We ran r2SCAN meta-GGA on KNaO4Os (No. 82) and found that its field gradient Vzz (Os) is 26.9 ×10²¹ V/m², its field gradient's asymmetry (Os) is 0.00, its quadrupole coupling size (Os) is 559 MHz and its highest NQR line (Os) is 279 MHz.
We ran HSE06 hybrid DFT on the point defect V_Al in Ag2AlGaS4 (No. 82) and found that its transition level above valence band (+2/+1) is 0.02 eV, its transition level below conduction band (+2/+1) is 2.69 eV, its transition level above valence band (+1/-1) is 1.03 eV and its transition level below conduction band (+1/-1) is 1.68 eV.